We ran transition-state theory on ωB97M-V//r2SCAN+rVV10 on the reaction [C2H3O2]* + Ru(EtCp)(dmpd) → dmpd* + [C2H3O2]Ru(EtCp) (Ru(EtCp)(dmpd) = (2,4-dimethylpentadienyl)(ethylcyclopentadienyl)ruthenium) at a full inhibitor layer of acetic acid (bound by AcOH + OH* → C2H3O2* + H2O; 3.4 per nm²), less one molecule per cell, on amorphous SiO₂ with 4.1 OH/nm² (surface cell area 1.45 nm², p = 10 Pa) (remark: not checked against measurements; a higher saddle may lie on the way; from a constrained structure, not a true saddle; one patch of a glass that a learned potential made; the slab has a lower form; with estimated vibrations) and found that its lg(k/s⁻¹) for the reaction starting from the adsorbed state, 250 °C is -27.6.
When a Ga atom (bonded to 5 O; to 6 O without the defect; 2.33 Å from the defect) at an O vacancy holding one H (charge -1; as H on metal; the missing O was bonded to 2 In, 1 Ga and 1 Zn; nearest metals In at 1.3 Å, In at 2.1 Å, Ga at 2.3 Å, Zn at 2.7 Å and Ga at 3.4 Å) in amorphous InGaZnO4 (cooled at 3 K/ps) is calculated with r²SCAN (remark: not checked against measurements; a learned potential made the glass; metals trap two of the electrons, and in HSE06 such forms are almost never as stable as charge +1; without the cell's charged background, about 0.2 eV higher per unit of positive charge; with the core hole its sign may differ), the Ga 1s binding energy shift without final-state effects, relative to the Ga average in the defect-free film is 0.51 eV and the initial-state chemical shift of the Ga 1s XPS binding energy from the same atom's defect-free value is 0.41 eV.
We ran r2SCAN+rVV10 on EtOH adsorbed on bare monoclinic HfO2(001) (adsorbed without dissociation, 0.95/nm²) (remark: the surface is metastable, as it has a lower form; at best metastable, as a reacted form is lower in r2SCAN+rVV10) and found that its adsorbate net charge from Bader analysis is 0.03 e and its adsorbate-induced shift of the vacuum level is -0.90 eV.